{"formula": "polar orthorhombic HfO2 (space group Pca2_1) with 9.38% of the cations replaced by Sc and 9.38% by V", "case": "zero stress, one Hf26Sc3V3O64 special quasirandom structure (SQS)", "xc": "r²SCAN+rVV10", "effective coordination number of Sc": 6.3, "mean bond distance of Sc to its bonded neighbours [Å]": 2.139, "effective coordination number of Hf": 6.6, "mean bond distance of Hf to its bonded neighbours [Å]": 2.120, "effective coordination number of V": 4.5, "mean bond distance of V to its bonded neighbours [Å]": 1.822}